DFT results

A (10-10) slab of MgO (approximately 12 Å thick, with Ni on the outermost Mg sites) was studied in WC, where its density of states within about 0.2 eV of the Fermi level equals 0.335 states/eV per atom. The (010) surface of MnNiP [Pnma] (6.9 Å film) was studied in DFT-LDA, where its density of states within about 0.2 eV of the Fermi level equals 0.756 states/eV per atom, its spin polarisation near the Fermi level equals -22.79 % and its largest spin moment on one atom equals 3.731 μB. a (100)-oriented CoGeIrSi surface [P2<sub>1</sub>] (thickness t = 13.9 Å) was studied in revPBE, where its density of states within about 0.2 eV of the Fermi level equals 0.696 states/eV per atom. Within GGA-PBEsol, a (11-20)-oriented ordered Ta<sub>0.5</sub>Nb<sub>0.5</sub>N surface [P-6m2] (thickness t = 8.8 Å) is found to have a density of states within about 0.2 eV of the Fermi level of 0.487 states/eV per atom. TiNiAl2 [I4/mmm] was studied in GGA-PBE, where its density of states within about 0.2 eV of the Fermi level equals 1.030 states/eV per atom, its mean Fermi velocity equals 2.170 10⁵ m/s, its spin polarisation near the Fermi level equals 13.85 % and its largest spin moment on one atom equals 0.677 μB. a (100)-oriented ordered TiSi<sub>0.5</sub>Ge<sub>1.5</sub> surface [C2] (thickness t = 4.3 Å) was studied in GGA-PBE, where its density of states within about 0.2 eV of the Fermi level equals 0.785 states/eV per atom. The (001) surface of Fe4Co [I4/mmm] (14.1 Å film) was studied in DFT-LDA, where its density of states within about 0.2 eV of the Fermi level equals 1.192 states/eV per atom, its spin polarisation near the Fermi level equals -28.04 % and its largest spin moment on one atom equals 2.766 μB. Within GGA-PBEsol, a (100)-oriented GeSiW surface [I4mm] (thickness t = 11.4 Å) is found to have a density of states within about 0.2 eV of the Fermi level of 0.525 states/eV per atom. a (0001)-oriented Mo<sub>2</sub>Nb surface [P-3m1] (thickness t = 14.0 Å) was studied in PW91, where its density of states within about 0.2 eV of the Fermi level equals 0.819 states/eV per atom. The (001) surface of Ta2NbGe6 [C222] (6.8 Å film) was studied in GGA-PBE, where its density of states within about 0.2 eV of the Fermi level equals 0.948 states/eV per atom. Within RPBE, Mg3Cd [P63/mmc] is found to have a density of states within about 0.2 eV of the Fermi level of 0.314 states/eV per atom. Within GGA-PBEsol, the (001) surface of NiSi [Pmmn] (4.7 Å film) (remark: doubtful) is found to have a density of states within about 0.2 eV of the Fermi level of 0.352 states/eV per atom. a (110)-oriented GeNiPdSi surface [Pmm2] (thickness t = 4.6 Å) was studied in GGA-PBE, where its density of states within about 0.2 eV of the Fermi level equals 0.294 states/eV per atom. The (100) surface of monoclinic CoGe [C2/m] (11.4 Å film) was studied in GGA-PBEsol, where its density of states within about 0.2 eV of the Fermi level equals 0.750 states/eV per atom. Within GGA-PBEsol, Mo2N [R-3m] is found to have a density of states within about 0.2 eV of the Fermi level of 0.566 states/eV per atom and a mean Fermi velocity of 4.118 10⁵ m/s. a (100)-oriented FeMoSi<sub>2</sub> surface [P2<sub>1</sub>] (thickness t = 14.0 Å) was studied in PW91, where its density of states within about 0.2 eV of the Fermi level equals 0.778 states/eV per atom, its spin polarisation near the Fermi level equals -2.24 % and its largest spin moment on one atom equals 1.672 μB.